Simulation summary

Task: estimate the r2SCAN on HSE06 geometries result for a Zn_Ga center in monoclinic GaInO₄Zn (space group P2/m, no. 10) (Ga and Zn ordered in rows, charge +1, spin 1, about Cs symmetry, nucleus: O with 2 Ga at 1.91 to 2.15 Å and 2 Zn at 1.97 to 2.01 Å, 2.61 Å from the atom with the most spin, mean of 2 alike) (remark: a mean over unlike nuclei or directions; in a test radical the isotropic part was over 25% off the all-electron value).
Answer: ¹⁷O A_iso -3.37 MHz and b(¹⁷O) in A∥ = a + 2b -4.87 MHz